First-principles data

- interstitial N at the coincidence interface of tetragonal MoSi2(110) with β-Si3N4(0001), one solute atom per 0.53 nm², matched at 3:1 surface cells, rotated by 29.9°, Si3N4 strained by 3.1% and 2.8%: PBEsol (remark: not checked against measurements; an idealized interface, with no sites tried inside the Si3N4) ΔE_seg for the preferred segregation site, vs an interstitial site in bulk MoSi2 (<0 = bound) -3.92 eV
- interstitial B at the coincidence interface of tetragonal MoSi2(110) with TiN(001), one solute atom per 1.06 nm², matched at 6:12 surface cells, rotated by 1.7°, TiN strained by 2.7% and -3.8%: RPBE (remark: not checked against measurements; an idealized interface, with no sites tried inside the TiN) ΔE_seg for the preferred segregation site, vs an interstitial site in bulk MoSi2 (<0 = bound) -2.47 eV
- interfacial B interstitial in the coincidence cell of tetragonal MoSi2(110) on Ta-terminated WC-type TaN(0001), one solute atom per 0.71 nm², matched at 4:9 surface cells, rotated by 0.1°, TaN strained by 2.8% and 2.5%: PBEsol (remark: not checked against measurements; an idealized interface, with no sites tried inside the TaN) ΔE_seg for the preferred segregation site, vs an interstitial site in bulk MoSi2 (<0 = bound) -1.80 eV